First-principles data

PW91 predicts that cubic perovskite RbZnF3 [Pm-3m] (+1.5% biaxial strain in the (111) plane) has a theoretical band gap of 3.65 eV.